First-principles data

CsHg$_{3}$Br$_{7}$ (C2/m)
functional: r²SCAN + spin-orbit coupling
magnitude of the valence-band spin splitting: 0.00 meV
k-linear spin-splitting coefficient of the valence band: 0.00 eV Å
spin-splitting energy ΔE (CB): 0.00 meV
CB spin-splitting coefficient α: 0.00 eV Å

Ca$_{2}$AgAu$_{4}$Si$_{3}$ (P$\bar{4}$m2)
functional: r2SCAN
L*: 79
CIE a*: -1
CIELAB b*: 2
metric chroma C*$_{ab}$: 2

HgInSeI (P3m1)
functional: HSE06
calculated energy band gap: 1.36 eV

MoCrCo2 (P4/mmm)
functional: r2SCAN
unscreened intraband plasma energy: 5.24 eV
minimum principal-axis bare plasma energy ħω_p,min: 4.77 eV
lowest plasmon energy: 9.67 eV
percentage of solar radiation absorbed by an opaque slab: 36 %
luminous transmittance of a 10 nm thick film: 11 %
hyperbolic window width: 0.00 eV

TlGeClF$_{2}$ (P2$_{1}$/m)
functional: r²SCAN+rVV10
formation energy per atom: -1.80 eV per atom

CaScIn$_{2}$ (P4/mmm)
functional: r2SCAN
unscreened intraband plasma energy: 4.25 eV
minimum principal-axis bare plasma energy ħω_p,min: 3.07 eV
lowest plasmon energy: 11.98 eV
percentage of solar radiation absorbed by an opaque slab: 43 %
luminous transmittance of a 10 nm thick film: 22 %
hyperbolic window width: 0.00 eV

C12H32Br2CuO10 (P-1)
functional: r²SCAN+rVV10
electron band mass: 9.80 m0

Mg$_{7}$(HAsO$_{4}$)$_{4}$(AsO$_{4}$)$_{2}$ (P$\bar{1}$)
functional: r2SCAN
elastic modulus c$_{44}$: 54.7 GPa
elastic modulus c$_{55}$: 46.6 GPa
elastic modulus c$_{66}$: 42.5 GPa
elastic modulus c$_{14}$: -10.9 GPa
elastic modulus c$_{15}$: -4.4 GPa
elastic modulus c$_{16}$: 4.7 GPa

MgHf$_{4}$Se$_{8}$ (C2/m)
functional: r2SCAN
Hf 5d partial density of states at the Fermi level per eV per Hf atom: 0.81
Se 4p partial density of states at the Fermi level per eV per Se atom: 0.094

Cu3TaTeSe2S (Cm)
functional: r²SCAN shifted to the HSE06 gap
long-wavelength limit of the optical refractive index n$_{∞}$: 2.68
high-frequency dielectric constant: 7.18
optical constant n at 589 nm: 2.95
static electronic birefringence: 0.097
double refraction for 589 nm light: 0.140
absorption threshold for vertical transitions at α = 1 μm⁻¹: 2.86 eV

ZnSc$_{2}$F$_{8}$ (C2/m)
functional: r2SCAN
bulk modulus K: 88 GPa

KYCdCl6 (P-31c)
functional: r²SCAN+rVV10
electron density-of-states effective mass: 1.3 m0
N$_{c}$ at 300 K: 3.6e+19 per cm³
E$_{CB2}$ − E$_{CB1}$: 0.00 eV
valence-band hole effective mass: 11 m0
m$_{dh}$*: 21 m0
VB effective density of states at 300 K: 2.4e+21 per cm³